Relaxed structures from a DFT study of C on O's site next to Ga on Al's site in Al2O3 (R-3c)

They can include metastable forms, forms that only their symmetry keeps from distorting, and reference structures, such as a clean host or a free molecule. Many lattices were held, and may come from another functional. Learned potentials proposed many of the starting structures, and made any amorphous part.

A supercell with the defect (31 Al, 1 C, 1 Ga and 47 O atoms, net moment 2 μB), relaxed in r2SCAN:
80
Lattice="4.7596 8.2438 0 9.5191 0 0 4.7596 -2.7479 -8.6642" pbc="T T T"
Al 9.55 0 -8.445
Al 14.277 -0.006 -8.43
Al 11.904 4.114 -8.428
Al 16.666 4.129 -8.436
O 5.647 -1.419 -7.668
O 7.905 -0.07 -7.696
O 10.459 -1.38 -7.589
O 12.634 -0.112 -7.574
O 10.253 1.49 -7.587
O 15.02 1.472 -7.576
O 12.829 2.74 -7.58
O 8.078 2.763 -7.602
O 10.254 4.004 -7.59
O 15.024 3.991 -7.584
O 12.675 5.586 -7.615
O 17.39 5.607 -7.587
Al 7.198 1.377 -6.815
Al 11.897 1.372 -6.736
Al 9.519 5.493 -6.749
Al 14.322 5.473 -6.743
Al 11.903 -1.376 -6.256
Al 14.284 2.728 -6.251
Al 9.523 2.753 -6.265
Ga 7.2 -1.424 -6.243
O 4.021 -1.494 -5.401
O 8.91 -1.515 -5.411
C 6.348 0.045 -5.405
O 11.169 0.111 -5.413
O 8.584 1.36 -5.433
O 13.321 1.395 -5.396
O 6.412 2.625 -5.412
O 11.155 2.627 -5.411
O 8.777 4.219 -5.421
O 13.556 4.225 -5.419
O 10.937 5.406 -5.415
O 15.765 5.474 -5.423
Al 9.516 0.005 -4.57
Al 7.147 4.121 -4.574
Al 11.903 4.103 -4.569
Al 4.651 0.027 -4.486
Al 11.865 1.389 -4.092
Al 9.515 5.491 -4.094
Al 14.293 5.491 -4.091
Al 7.092 1.416 -4.036
O 8.043 0.003 -3.266
O 10.227 1.264 -3.253
O 5.685 4.121 -3.251
O 12.62 5.393 -3.27
O 3.268 0.015 -3.231
O 5.457 1.29 -3.18
O 7.865 2.873 -3.242
O 12.611 2.867 -3.249
O 10.432 4.122 -3.242
O 7.866 5.386 -3.245
O 10.222 6.979 -3.221
O 15.005 6.984 -3.239
Al 4.74 2.77 -2.394
Al 9.517 2.753 -2.401
Al 7.133 6.868 -2.399
Al 11.892 6.871 -2.415
Al 4.763 0.011 -1.888
Al 9.523 0.001 -1.923
Al 7.142 4.127 -1.923
Al 11.891 4.128 -1.932
O 1.66 -0.117 -1.092
O 6.417 -0.114 -1.076
O 4.031 1.492 -1.086
O 8.776 1.49 -1.105
O 6.226 2.759 -1.072
O 10.969 2.751 -1.101
O 4.042 4.032 -1.117
O 8.791 4.011 -1.077
O 6.417 5.608 -1.084
O 11.174 5.607 -1.083
O 8.6 6.866 -1.08
O 13.357 6.875 -1.094
Al 2.381 1.386 -0.252
Al 4.766 5.502 -0.252
Al 7.148 1.375 -0.236
Al 9.523 5.495 -0.24

A supercell with the defect (31 Al, 1 C, 1 Ga and 47 O atoms, net moment 2 μB), relaxed in HSE06:
80
Lattice="4.7596 8.2438 0 9.5191 0 0 4.7596 -2.7479 -8.6642" pbc="T T T"
Al 9.55 -0.001 -8.443
Al 14.278 -0.007 -8.427
Al 11.905 4.114 -8.427
Al 16.667 4.13 -8.437
O 5.649 -1.418 -7.666
O 7.905 -0.072 -7.694
O 10.459 -1.38 -7.589
O 12.634 -0.112 -7.574
O 10.252 1.49 -7.586
O 15.02 1.472 -7.576
O 12.829 2.74 -7.58
O 8.079 2.765 -7.603
O 10.254 4.004 -7.59
O 15.025 3.99 -7.584
O 12.675 5.587 -7.613
O 17.39 5.608 -7.587
Al 7.2 1.38 -6.82
Al 9.518 5.493 -6.751
Al 11.897 1.372 -6.737
Al 14.325 5.472 -6.744
Al 11.904 -1.376 -6.255
Al 9.523 2.753 -6.263
Ga 7.204 -1.43 -6.243
Al 14.285 2.727 -6.249
O 4.02 -1.495 -5.401
O 8.908 -1.516 -5.41
C 6.349 0.04 -5.405
O 11.169 0.111 -5.413
O 8.581 1.359 -5.435
O 13.32 1.395 -5.397
O 6.413 2.622 -5.412
O 11.154 2.627 -5.411
O 8.777 4.219 -5.422
O 13.557 4.224 -5.419
O 10.939 5.408 -5.415
O 15.764 5.474 -5.423
Al 9.515 0.005 -4.572
Al 7.147 4.121 -4.576
Al 11.902 4.102 -4.57
Al 4.649 0.028 -4.486
Al 11.863 1.389 -4.091
Al 9.515 5.492 -4.093
Al 14.293 5.491 -4.089
Al 7.093 1.418 -4.032
O 8.042 0.003 -3.267
O 10.226 1.264 -3.254
O 5.685 4.121 -3.251
O 12.62 5.393 -3.269
O 3.268 0.015 -3.232
O 5.457 1.29 -3.18
O 7.865 2.874 -3.241
O 12.61 2.868 -3.249
O 10.432 4.122 -3.242
O 7.866 5.385 -3.245
O 10.222 6.98 -3.221
O 15.005 6.985 -3.239
Al 4.739 2.77 -2.395
Al 9.517 2.754 -2.401
Al 7.133 6.868 -2.4
Al 11.891 6.872 -2.417
Al 4.763 0.01 -1.887
Al 9.523 0.001 -1.922
Al 7.142 4.127 -1.922
Al 11.891 4.129 -1.931
O 1.66 -0.117 -1.092
O 6.418 -0.114 -1.077
O 4.031 1.492 -1.086
O 8.776 1.49 -1.105
O 6.225 2.759 -1.071
O 10.968 2.752 -1.101
O 4.042 4.031 -1.116
O 8.791 4.011 -1.076
O 6.417 5.609 -1.084
O 11.175 5.608 -1.083
O 8.6 6.867 -1.079
O 13.357 6.875 -1.094
Al 2.38 1.386 -0.253
Al 4.767 5.503 -0.253
Al 7.148 1.376 -0.237
Al 9.523 5.494 -0.241

A supercell with the defect (31 Al, 1 C, 1 Ga and 47 O atoms, net moment 2 μB), relaxed in PBEsol:
80
Lattice="4.7596 8.2438 0 9.5191 0 0 4.7596 -2.7479 -8.6642" pbc="T T T"
Al 9.55 0 -8.443
Al 14.277 -0.006 -8.427
Al 11.903 4.116 -8.425
Al 16.666 4.128 -8.434
O 5.648 -1.419 -7.668
O 7.903 -0.071 -7.697
O 10.459 -1.38 -7.59
O 12.632 -0.112 -7.574
O 10.251 1.491 -7.586
O 15.016 1.474 -7.576
O 12.828 2.741 -7.58
O 8.078 2.763 -7.6
O 10.251 4.004 -7.59
O 15.022 3.989 -7.584
O 12.673 5.591 -7.613
O 17.388 5.609 -7.587
Al 7.194 1.373 -6.813
Al 9.518 5.494 -6.751
Al 11.896 1.372 -6.738
Al 14.32 5.474 -6.746
Al 11.902 -1.375 -6.255
Al 9.522 2.754 -6.263
Ga 7.199 -1.422 -6.232
Al 14.284 2.728 -6.25
O 4.022 -1.495 -5.402
O 8.911 -1.515 -5.413
C 6.352 0.051 -5.41
O 11.17 0.112 -5.412
O 8.584 1.361 -5.429
O 13.32 1.396 -5.397
O 6.414 2.624 -5.416
O 11.155 2.625 -5.411
O 8.779 4.222 -5.422
O 13.557 4.226 -5.419
O 10.938 5.407 -5.418
O 15.763 5.474 -5.423
Al 9.516 0.005 -4.571
Al 7.148 4.12 -4.575
Al 11.904 4.102 -4.57
Al 4.656 0.028 -4.493
Al 11.865 1.388 -4.088
Al 9.516 5.491 -4.093
Al 14.293 5.49 -4.088
Al 7.094 1.412 -4.038
O 8.045 0.001 -3.268
O 10.227 1.262 -3.252
O 5.687 4.119 -3.252
O 12.62 5.391 -3.27
O 3.271 0.015 -3.23
O 5.458 1.287 -3.182
O 7.865 2.874 -3.243
O 12.611 2.868 -3.248
O 10.434 4.122 -3.243
O 7.866 5.385 -3.245
O 10.223 6.98 -3.223
O 15.004 6.985 -3.239
Al 4.741 2.769 -2.396
Al 9.517 2.753 -2.403
Al 7.134 6.867 -2.401
Al 11.893 6.871 -2.417
Al 4.762 0.011 -1.888
Al 9.525 0.001 -1.919
Al 7.142 4.126 -1.921
Al 11.892 4.127 -1.929
O 1.661 -0.118 -1.09
O 6.418 -0.116 -1.078
O 4.032 1.493 -1.087
O 8.776 1.491 -1.105
O 6.225 2.758 -1.073
O 10.967 2.751 -1.1
O 4.044 4.031 -1.116
O 8.791 4.01 -1.077
O 6.417 5.609 -1.084
O 11.175 5.608 -1.083
O 8.599 6.867 -1.08
O 13.355 6.874 -1.093
Al 4.766 5.502 -0.253
Al 2.382 1.386 -0.248
Al 7.147 1.375 -0.239
Al 9.521 5.495 -0.243

A supercell with the defect (31 Al, 1 C, 1 Ga and 47 O atoms, net moment 2 μB), relaxed in RPBE:
80
Lattice="4.7596 8.2438 0 9.5191 0 0 4.7596 -2.7479 -8.6642" pbc="T T T"
Al 9.551 0 -8.443
Al 14.276 -0.005 -8.427
Al 11.903 4.115 -8.425
Al 16.665 4.127 -8.434
O 5.642 -1.419 -7.667
O 7.905 -0.066 -7.697
O 10.455 -1.38 -7.59
O 12.634 -0.109 -7.574
O 10.253 1.488 -7.586
O 15.018 1.47 -7.576
O 12.824 2.741 -7.58
O 8.074 2.763 -7.599
O 10.254 4.007 -7.59
O 15.025 3.992 -7.584
O 12.677 5.585 -7.617
O 17.39 5.605 -7.587
Al 7.194 1.373 -6.811
Al 9.517 5.493 -6.75
Al 11.896 1.372 -6.738
Al 14.32 5.473 -6.746
Al 11.902 -1.376 -6.255
Al 14.284 2.728 -6.25
Al 9.522 2.753 -6.263
Ga 7.197 -1.414 -6.228
O 4.021 -1.492 -5.402
O 8.914 -1.51 -5.411
C 6.341 0.062 -5.412
O 11.169 0.108 -5.412
O 8.588 1.36 -5.429
O 13.323 1.397 -5.397
O 6.411 2.627 -5.415
O 11.153 2.629 -5.411
O 8.776 4.217 -5.421
O 13.555 4.223 -5.42
O 10.939 5.405 -5.416
O 15.767 5.473 -5.423
Al 9.518 0.007 -4.569
Al 7.148 4.12 -4.575
Al 11.905 4.101 -4.569
Al 4.656 0.028 -4.493
Al 11.866 1.388 -4.089
Al 9.515 5.49 -4.092
Al 14.294 5.49 -4.088
Al 7.094 1.412 -4.038
O 8.04 0 -3.27
O 10.229 1.265 -3.252
O 5.683 4.119 -3.252
O 12.622 5.395 -3.271
O 3.267 0.015 -3.231
O 5.461 1.291 -3.182
O 7.868 2.869 -3.244
O 12.614 2.864 -3.248
O 10.43 4.121 -3.242
O 7.868 5.388 -3.245
O 10.227 6.976 -3.225
O 15.008 6.981 -3.238
Al 4.741 2.769 -2.396
Al 9.517 2.753 -2.402
Al 7.135 6.867 -2.4
Al 11.893 6.87 -2.418
Al 4.762 0.011 -1.889
Al 9.525 0 -1.919
Al 7.142 4.126 -1.922
Al 11.892 4.127 -1.928
O 1.659 -0.114 -1.09
O 6.416 -0.113 -1.078
O 4.03 1.49 -1.087
O 8.773 1.487 -1.106
O 10.971 2.75 -1.1
O 6.23 2.758 -1.073
O 4.042 4.035 -1.117
O 8.789 4.013 -1.077
O 6.415 5.605 -1.084
O 11.173 5.604 -1.083
O 8.604 6.865 -1.082
O 13.36 6.874 -1.094
Al 4.766 5.502 -0.253
Al 2.382 1.385 -0.248
Al 7.147 1.374 -0.239
Al 9.522 5.495 -0.242
